Calculations on an ordered monolayer of the phosphonic acid C4H11O3P (R-PO(OH)2 → RPO3* + H2, R = butyl) on pristine Ta(110) (2-molecule cell, 5.21 molecules/nm²) with rev-vdW-DF2 (remark: this kind of calculation missed its lab check; such changes were mostly too negative) yield a work function difference (coated minus uncoated) of -2.93 eV.
With rev-vdW-DF2, we obtain for an ordered monolayer of the sulfonic acid C18H38O3S (R-SO3H → RSO3* + H*, R = octadecyl, H* on a surface anion) on bare AlN(10-10) (4.32 molecules per nm², 2 per cell) (remark: this kind of calculation missed its lab check; such changes were mostly too negative) a work function change upon coating (vacuum level shift, no band bending) of -0.74 eV.
With optB88-vdW on rev-vdW-DF2 geometries, we obtain for an ordered monolayer of the alcohol C8H18O (R-OH → RO* + H*, R = octyl, H* on a surface anion) on clean (1̄11) surface of monoclinic ZrO₂ (2-molecule cell, 4.51 molecules/nm²) (remark: this kind of calculation missed its lab check; such changes were mostly too negative; protons moved, so the layer isn't quite the equation's product) a work function change upon coating (vacuum level shift, no band bending) of -1.52 eV.
Calculations on an ordered monolayer of the thiol C11H22S (R-SH → RS* + ½ H2, R = undec-10-enyl) on pristine Al(111) (2-molecule cell, 4.15 molecules/nm²) with BEEF-vdW on rev-vdW-DF2 geometries (remark: this kind of calculation missed its lab check; such changes were mostly too negative; a thicker slab binds a little more weakly) yield a work function difference (coated minus uncoated) of -0.45 eV.
Calculations on an ordered monolayer of the alcohol C10H5F17O (R-OH → RO* + ½ H2, R = 1H,1H,2H,2H-perfluorodecyl) on pristine Co(0001) (1-molecule cell, 2.72 molecules/nm²) with r²SCAN+rVV10 on rev-vdW-DF2 geometries (remark: this kind of calculation missed its lab check; such changes were mostly too negative) yield a work function difference (coated minus uncoated) of -0.83 eV.
Calculations on an ordered monolayer of the thiol C18H38S (R-SH → RS* + H*, R = octadecyl, H* on a surface anion) on bare hexagonal La2O3(0001) (4.99 molecules per nm², 2 per cell) with rev-vdW-DF2 (remark: this kind of calculation missed its lab check; such changes were mostly too negative; includes a rearrangement of the surface) yield a work function change upon coating (vacuum level shift, no band bending) of -0.06 eV.
With r²SCAN+rVV10 on rev-vdW-DF2 geometries, we obtain for an ordered monolayer of the sulfonic acid C4H10O3S (R-SO3H → RSO3* + ½ H2, R = butyl) on adsorbate-free TiN(100) (2-molecule cell, 3.2 molecules/nm²) (remark: this kind of calculation missed its lab check; such changes were mostly too negative) a work function difference (coated minus uncoated) of 1.00 eV.
Calculations on an ordered monolayer of the carboxylic acid C7H6O2 (R-COOH → RCOO* + ½ H2, R = phenyl) on pristine Re(0001) (2-molecule cell, 4.36 molecules/nm²) with rev-vdW-DF2 (remark: this kind of calculation missed its lab check; such changes were mostly too negative; a ring has leant over, and binds through its carbons) yield a work function difference (coated minus uncoated) of -1.47 eV.
With rev-vdW-DF2, we obtain for an ordered monolayer of the thiol C11H24S (R-SH → RS* + H*, R = undecyl, H* on a surface anion) on rutile SnO₂, clean (110) surface (2-molecule cell, 4.66 molecules/nm²) (remark: this kind of calculation missed its lab check; sensitive to the slab's thickness; such changes were mostly too negative; may be far off, as the layer closes the slab's gap) a work function change upon coating (vacuum level shift, no band bending) of -2.57 eV.
With optB88-vdW on rev-vdW-DF2 geometries, we obtain for an ordered monolayer of the phosphonic acid C11H25O3P (R-PO(OH)2 → RPO3H* + ½ H2, R = undecyl) on bare Rh(111) (4.02 molecules per nm², 1 per cell) (remark: this kind of calculation missed its lab check; such changes were mostly too negative; noisy by about 0.05 eV) a work function difference (coated minus uncoated) of -1.29 eV.
With optB88-vdW on rev-vdW-DF2 geometries, we obtain for an ordered monolayer of the alcohol C10H5F17O (R-OH → RO* + ½ H2, R = 1H,1H,2H,2H-perfluorodecyl) on pristine Ag(111) (1-molecule cell, 2.32 molecules/nm²) (remark: this kind of calculation missed its lab check; such changes were mostly too negative; noisy by about 0.05 eV) a work function difference (coated minus uncoated) of -0.10 eV.
With BEEF-vdW on rev-vdW-DF2 geometries, we obtain for an ordered monolayer of the phosphonic acid C11H25O4P (R-PO(OH)2 → RPO3H* + H*, R = 11-hydroxyundecyl, H* on a surface anion) on uncovered (101̄0) surface of hexagonal wurtzite-type ZnO (1-molecule cell, 2.98 molecules/nm²) (remark: this kind of calculation missed its lab check; such changes were mostly too negative) a work function change upon coating (vacuum level shift, no band bending) of -1.14 eV.
Calculations on an ordered monolayer of the amine C18H39N (R-NH2 → RNH2*, R = octadecyl) on bare tetragonal SrTiO3(001), SrO-ended (3-molecule cell, 4.95 molecules/nm²) with r²SCAN+rVV10 on rev-vdW-DF2 geometries (remark: this kind of calculation missed its lab check; such changes were mostly too negative) yield a work function change upon coating (vacuum level shift, no band bending) of -0.45 eV.
Calculations on an ordered monolayer of the alcohol C8H18O (R-OH → RO* + H*, R = octyl, H* on a surface anion) on bare GaN(10-10) (3.04 molecules per nm², 1 per cell) with optB88-vdW on rev-vdW-DF2 geometries (remark: this kind of calculation missed its lab check; such changes were mostly too negative) yield a work function change upon coating (vacuum level shift, no band bending) of -0.05 eV.
With BEEF-vdW on rev-vdW-DF2 geometries, we obtain for an ordered monolayer of the carboxylic acid C11H5F17O2 (R-COOH → RCOO* + ½ H2, R = 1H,1H,2H,2H-perfluorodecyl) on pristine Cu(110) (1-molecule cell, 2.79 molecules/nm²) (remark: this kind of calculation missed its lab check; such changes were mostly too negative; a thicker slab binds a little more weakly) a work function difference (coated minus uncoated) of 0.99 eV.
With BEEF-vdW on rev-vdW-DF2 geometries, we obtain for an ordered monolayer of the sulfonic acid C12H26O3S (R-SO3H → RSO3* + H*, R = dodecyl, H* on a surface anion) on adsorbate-free MgO(100) (2-molecule cell, 3.25 molecules/nm²) (remark: this kind of calculation missed its lab check; such changes were mostly too negative) a work function change upon coating (vacuum level shift, no band bending) of 1.43 eV.
Calculations on an ordered monolayer of the thiol C11H24OS (R-SH → RS* + ½ H2, R = 11-hydroxyundecyl) on pristine Ir(111) (1-molecule cell, 3.93 molecules/nm²) with optB88-vdW on rev-vdW-DF2 geometries (remark: this kind of calculation missed its lab check; such changes were mostly too negative; noisy by about 0.05 eV) yield a work function difference (coated minus uncoated) of -2.17 eV.
Calculations on an ordered monolayer of the thiol C4H10S (R-SH → RS* + H*, R = butyl, H* on a surface anion) on β-Ga₂O₃, clean (010) surface (1-molecule cell, 1.46 molecules/nm²) with rev-vdW-DF2 (remark: this kind of calculation missed its lab check; such changes were mostly too negative) yield a work function change upon coating (vacuum level shift, no band bending) of -1.51 eV.
With rev-vdW-DF2, we obtain for an ordered monolayer of the carboxylic acid C19H38O2 (R-COOH → RCOO* + H*, R = octadecyl, H* on a surface anion) on rutile TiO₂, clean (110) surface (1-molecule cell, 2.61 molecules/nm²) (remark: this kind of calculation missed its lab check; sensitive to the slab's thickness; such changes were mostly too negative) a work function change upon coating (vacuum level shift, no band bending) of -1.43 eV.
With BEEF-vdW on rev-vdW-DF2 geometries, we obtain for an ordered monolayer of the carboxylic acid C7H5F9O2 (R-COOH → RCOO* + ½ H2, R = 1H,1H,2H,2H-perfluorohexyl) on pristine Au(111) (1-molecule cell, 2.29 molecules/nm²) (remark: this kind of calculation missed its lab check; such changes were mostly too negative; without the herringbone reconstruction) a work function difference (coated minus uncoated) of 0.74 eV.
Calculations on an ordered monolayer of the thiol C12H26S (R-SH → RS* + ½ H2, R = dodecyl) on adsorbate-free RuAl(110) (2-molecule cell, 3.19 molecules/nm²) with rev-vdW-DF2 (remark: this kind of calculation missed its lab check; r2SCAN+rVV10's magnetism here may be an artefact; such changes were mostly too negative) yield a work function difference (coated minus uncoated) of -1.17 eV.
With r²SCAN+rVV10 on rev-vdW-DF2 geometries, we obtain for an ordered monolayer of the aminosilane C22H49NSi (O-H* + R-SiMe2(NMe2) → O-SiMe2R* + HNMe2, R = octadecyl) on hydroxylated α-Al₂O₃(11̄02) with 4.1 μ1-OH and 4.1 bridging OH per nm² (2-molecule cell, 2.74 molecules/nm²) (remark: this kind of calculation missed its lab check; such changes were mostly too negative) a work function change upon coating (vacuum level shift, no band bending) of 0.16 eV.
With BEEF-vdW on rev-vdW-DF2 geometries, we obtain for an ordered monolayer of the phosphonic acid C6H7O3P (R-PO(OH)2 → RPO3H* + H*, R = phenyl, H* on a surface anion) on adsorbate-free RuO₂(110) (2-molecule cell, 3.4 molecules/nm²) (remark: this kind of calculation missed its lab check; r2SCAN+rVV10's magnetism here may be an artefact; such changes were mostly too negative; without spin, though the layer may be magnetic) a work function difference (coated minus uncoated) of -0.63 eV.
Calculations on an ordered monolayer of the amine C4H11N (R-NH2 → RNH2*, R = butyl) on pristine Ni(111) (2-molecule cell, 5.5 molecules/nm²) with rev-vdW-DF2 (remark: this kind of calculation missed its lab check; such changes were mostly too negative) yield a work function difference (coated minus uncoated) of -3.37 eV.
Calculations on an ordered monolayer of the sulfonic acid C8H18O3S (R-SO3H → RSO3* + H*, R = octyl, H* on a surface anion) on rutile GeO₂, clean (110) surface (2-molecule cell, 3.74 molecules/nm²) with r²SCAN+rVV10 on rev-vdW-DF2 geometries (remark: this kind of calculation missed its lab check; sensitive to the slab's thickness; such changes were mostly too negative) yield a work function change upon coating (vacuum level shift, no band bending) of -1.60 eV.
Calculations on an ordered monolayer of the amine C6H7N (R-NH2 → RNH2*, R = phenyl) on bare Pd(111) (3.81 molecules per nm², 2 per cell) with rev-vdW-DF2 (remark: this kind of calculation missed its lab check; r2SCAN+rVV10's magnetism here may be an artefact; such changes were mostly too negative) yield a work function difference (coated minus uncoated) of -2.16 eV.
Calculations on an ordered monolayer of the thiol C11H22S (R-SH → RS* + H*, R = undec-10-enyl, H* on a surface anion) on bare monoclinic HfO2(001) (2.53 molecules per nm², 2 per cell) with BEEF-vdW on rev-vdW-DF2 geometries (remark: this kind of calculation missed its lab check; such changes were mostly too negative; the surface may rebuild to a lower form; includes a rearrangement of the surface) yield a work function change upon coating (vacuum level shift, no band bending) of -0.39 eV.
Calculations on an ordered monolayer of the thiol C4H10S (R-SH → RS* + ½ H2, R = butyl) on bare NiAl(110) (4.33 molecules per nm², 1 per cell) with rev-vdW-DF2 (remark: this kind of calculation missed its lab check; such changes were mostly too negative) yield a work function difference (coated minus uncoated) of -1.29 eV.
Calculations on an ordered monolayer of the alkene C8H7F9 (Si-H* + R-CH=CH2 → Si-CH2CH2R*, R = 1H,1H,2H,2H-perfluorohexyl) on Si(111), with one H on each top Si atom (2.61 molecules per nm², 1 per cell) with r²SCAN+rVV10 on rev-vdW-DF2 geometries (remark: this kind of calculation missed its lab check; such changes were mostly too negative) yield a work function change upon coating (vacuum level shift, no band bending) of 0.02 eV.